DFT results

Task: estimate the transition-state theory on ωB97M-V//r2SCAN+rVV10 result for W(CO)6 adsorbed on amorphous SiO2 surface with an OH density of 4.1 nm⁻² (1.45 nm² periodic slab, gas held at 10 Pa) (remark: not checked against measurements; one patch of a glass that a learned potential made; the slab has a lower form).
Answer: log10(equilibrium coverage) of the molecularly adsorbed species at 250 °C, as a fraction of sites and with reactions neglected -7.0